Simulation summary

Within HSE06+SOC, electrons in TaN [I41md] is found to have a maximum power factor divided by relaxation time at 300 K of 19 ×10¹⁰ W/(m K² s), a maximum power factor divided by relaxation time at 600 K of 69 ×10¹⁰ W/(m K² s) and a maximum power factor divided by relaxation time at 900 K of 130 ×10¹⁰ W/(m K² s).